DFT results

formula & space group & functional & result \\
\hline
BaAlGe$_3$ & Fmm2, #42 & DFT-r2SCAN & mean Bader basin volume (Ba) 25.9 Å³; mean Bader basin volume (Al) 11.7 Å³; mean Bader basin volume (Ge) 26.3 Å³ \\
ordered Cs$_{0.5}$Na$_{0.5}$ClO$_4$ & R$\bar{3}$m, #166 & DFT-r2SCAN & electron mass (in the ab plane) 0.53 m_e; electron mass (along c) 0.79 m_e \\
PbBeSi$_2$O$_6$ & C2/c, #15 & DFT-r2SCAN & computed band gap 3.96 eV \\
MnGa$_2$Te$_3$S & P1, #1 & r2SCAN+rVV10 & elastic constant (C24) 4.6 GPa; elastic constant (C25) 0.7 GPa; elastic constant (C26) 4.0 GPa; elastic constant (C34) 4.4 GPa; elastic constant (C35) -5.0 GPa; elastic constant (C36) 0.6 GPa \\
Pd$_6$In$_2$Sb & P$\bar{6}$2m, #189 & DFT-r2SCAN & unscreened plasma energy of free electrons 4.92 eV; least unscreened plasma energy over polarisations 4.80 eV; plasmonic quality −ε1/ε2 at 633 nm 0.18; sunlight absorbed by an opaque piece 38 %; daylight through a 10 nm film 26 %; width of hyperbolic range 0.00 eV \\
LaCu2GaP & I4mm & DFT-r2SCAN & reflectance (450 nm) 52 %; reflectance (550 nm) 46 %; reflectance (633 nm) 45 %; reflectance (650 nm) 45 % \\
Fe(SO4)F & C2/c & r2SCAN+U shifted to the HSE06 gap & onset of direct absorption at 1 per μm 3.89 eV; computed onset above band gap 0.02 eV; onset of direct absorption at 10 per μm 4.00 eV; direct absorption at 589 nm 0.00 per μm; efficiency of an ideal solar cell 0.5 μm thick by direct absorption 0.1 % \\
Hf2TaC2 & C2/c & DFT-r2SCAN & formation energy -0.82 eV/atom \\